First-principles data

We ran r2SCAN + SOC on free carriers (electrons) in rhombohedral ordered Mg0.75Zn0.25O (space group R-3m, #166) and found that its thermopower at 300 K for a doping level of 1e+18 cm⁻³ is -367 uV/K, its thermopower at 300 K for a doping level of 1e+19 cm⁻³ is -180 uV/K and its thermopower at 300 K for a doping level of 1e+20 cm⁻³ is -53 uV/K.

We ran r2SCAN+U on tetragonal Sr2BiNiO6 (space group I4/m, #87) and found that its rms displacement of O along c at 298 K is 0.101 Å and its root mean square atomic displacement (O, ⊥ c, 298 K) is 0.094 Å.

When holes in r-BN (space group R3m) is calculated with HSE06 + SOC, the thermopower at 600 K for a doping level of 1e+18 cm⁻³ is 755 uV/K, the thermopower at 600 K for a doping level of 1e+19 cm⁻³ is 557 uV/K, the thermopower at 600 K for a doping level of 1e+20 cm⁻³ is 359 uV/K and the thermopower at 600 K for a doping level of 1e+21 cm⁻³ is 163 uV/K.

We ran HSE06 + SOC on triclinic NbS3 and found that its thermoelectric power of the undoped crystal at 600 K with density-of-states scattering is -904 uV/K and its thermoelectric power of the undoped crystal at 900 K with density-of-states scattering is -626 uV/K.

When orthorhombic ZnPd2PtO6 (space group Cmmm, #65) (300 K) is calculated with r²SCAN, the κph ∥ a is 17 W/mK, the b-axis lattice thermal conductivity is 15 W/mK and the c-axis lattice thermal conductivity is 19 W/mK.

When monoclinic Na2PdP2O7 (space group C2/c, #15) is calculated with r2SCAN + SOC (remark: The holes are so heavy that they may hop rather than move in bands, which the calculation assumes), the largest principal value of the undoped σ/τ tensor at 900 K is 0.00015 ×10¹⁸ per Ω m s, the undoped σ/τ along the second-best conducting axis at 900 K is 1e-05 ×10¹⁸ per Ω m s and the electrical conductivity divided by relaxation time (undoped, third-best conducting axis, 900 K) is 2e-06 ×10¹⁸ per Ω m s.

We ran r²SCAN on orthorhombic Ba5Ta2O10 (space group Cmc2_1, #36) (remark: signs depend on the cell's orientation) and found that its SHG coefficient d32 is 1.51 pm/V, its SHG coefficient d31 is -1.34 pm/V and its SHG coefficient d33 is -0.18 pm/V.

We ran HSE06 + SOC on cubic Cu3PO4 (space group P-43m, #215) and found that its intrinsic electron or hole concentration at 600 K is 1.8e+15 cm^-3 and its intrinsic electron or hole concentration at 900 K is 1.4e+17 cm^-3.

When BaHfSi3O9 (space group P-6c2) (at 300 K) is calculated with r²SCAN, the wavenumber below which vibrational modes carry 50% of the heat current is 48 cm^-1 and the wavenumber below which vibrational modes carry 90% of the heat current is 280 cm^-1.

We ran r²SCAN on triclinic TiNbSbO6 (space group P-1, #2) and found that its high-frequency dielectric constant is 5.88, its ε_ion is 39.9, its n is 2.42, its birefringence Δn is 0.157, its sub-bandgap reflectance is 0.173 and its high-frequency polarizability α∞ is 16.4 Å³ per formula unit.

When mobile holes (h⁺) in monoclinic K3Na2LiTeO6 (space group Cc, #9) is calculated with r2SCAN + SOC (remark: The holes are so heavy that they may hop rather than move in bands, which the calculation assumes), the thermopower at 600 K for a doping level of 1e+18 cm⁻³ is 819 uV/K, the thermopower at 600 K for a doping level of 1e+19 cm⁻³ is 621 uV/K, the thermopower at 600 K for a doping level of 1e+20 cm⁻³ is 422 uV/K and the thermopower at 600 K for a doping level of 1e+21 cm⁻³ is 225 uV/K.

When tetragonal Ta2Ir2GaSb (space group I-42d, #122) is calculated with r²SCAN (remark: signs depend on the cell's orientation), the r41 is 1.66 pm/V and the r63 is 1.59 pm/V.

When orthorhombic CsAuTe (space group Pmma, #51) is calculated with r2SCAN and r2SCAN+rVV10, the highest polar longitudinal optical phonon frequency is 205 cm^-1.

We ran r²SCAN on monoclinic Sr2GaGeN (space group P2_1/m, #11) and found that its mean vibrational frequency is 187 cm^-1, its Debye temperature θD from the average phonon frequency is 359 K, its largest phonon band gap is 261 cm^-1, its vibrational zero-point energy is 34.8 meV per atom and its specific heat at constant volume at 298 K is 0.344 J/(g K).

When CdGeO3 perovskite (space group Pnma, #62) (300 K) is calculated with r²SCAN, the median free path of the heat carriers is 64 nm, the median phonon group velocity (heat-carrying modes) is 3.3 km s⁻¹ and the median relaxation time of heat-carrying phonons is 14 ps.

When half-Heusler TiIrSb (space group F-43m) is calculated with r²SCAN, the rms vibrational amplitude of titanium along a single axis at T = 0 K is 0.040 Å, the rms vibrational amplitude of iridium along a single axis at T = 0 K is 0.028 Å and the rms vibrational amplitude of antimony along a single axis at T = 0 K is 0.031 Å.

We ran HSE06 + SOC on holes in ScNb3(PO4)6 (space group R3) (remark: The holes are so heavy that they may hop rather than move in bands, which the calculation assumes) and found that its thermopower at 600 K for a doping level of 1e+18 cm⁻³ is 803 uV/K, its thermopower at 600 K for a doping level of 1e+19 cm⁻³ is 605 uV/K, its thermopower at 600 K for a doping level of 1e+20 cm⁻³ is 406 uV/K and its thermopower at 600 K for a doping level of 1e+21 cm⁻³ is 205 uV/K.

We ran r2SCAN+rVV10 on trigonal Bi4VTe7 (space group P-3m1, #164) (300 K) and found that its lattice thermal conductivity (kL) is 1.5 W/mK, its κL (isotopically pure) is 1.5 W/mK, its lattice thermal conductivity κL for 100 nm grains is 1.1 W/mK, its phonon thermal diffusivity is 1.2 mm²/s, its heat capacity at constant volume (Cv) is 1.23 MJ/(m³ K) and its anharmonic phonon line width in % of frequency (heat-capacity-weighted average) is 2.0.

When mobile holes (h⁺) in orthorhombic ordered Mg0.5Zn0.5Se (space group Pna2_1, #33) is calculated with HSE06 + SOC, the thermopower at 300 K for a doping level of 1e+18 cm⁻³ is 546 uV/K, the thermopower at 300 K for a doping level of 1e+19 cm⁻³ is 349 uV/K, the thermopower at 300 K for a doping level of 1e+20 cm⁻³ is 165 uV/K and the thermopower at 300 K for a doping level of 1e+21 cm⁻³ is 47 uV/K.

We ran r²SCAN on tetragonal BeCdSn2P4 (space group I-4, #82) and found that its average volume per atom is 23 Å3/atom.

When free carriers (electrons) in tetragonal Hf2TiNi4Sb4 (space group I-42m, #121) is calculated with r2SCAN + SOC (remark: The undoped crystal's own electrons and holes change the coefficient by 10 μV/K or more up to 10¹⁸ per cm³ at 600 K and up to 10¹⁹ at 900 K, and the second set's often at heavier doping and lower temperature too. Those values hang on the gap, and on giving electrons and holes the same relaxation time. HSE06 gives these bands a gap of 0.73 eV), the thermopower at 900 K for a doping level of 1e+18 cm⁻³ is -65 uV/K, the thermopower at 900 K for a doping level of 1e+19 cm⁻³ is -314 uV/K, the thermopower at 900 K for a doping level of 1e+20 cm⁻³ is -348 uV/K and the thermopower at 900 K for a doping level of 1e+21 cm⁻³ is -168 uV/K.

When hexagonal BaAu2 (space group P6/mmm, #191) is calculated with r²SCAN, the superconducting Tc (mu* = 0.10) is 0.00 K and the superconducting Tc (mu* = 0.16) is 0.00 K.

When monoclinic MnFe3Te4 (space group Cm, #8) is calculated with r²SCAN, the rms vibrational amplitude of Te in the a direction at 298 K is 0.121 Å, the r.m.s. amplitude of vibration of tellurium parallel to the b axis at 298 K is 0.123 Å and the rms displacement of Te along c at 298 K is 0.120 Å.

When tetragonal NbOBr3 (space group P-42_1m, #113) is calculated with r2SCAN+rVV10, the specific heat at constant volume at 298 K is 0.323 J/(g K).